Simulation summary

Rb2TlBr3 in Immm by HSE12 -> calculated band gap 4.91 eV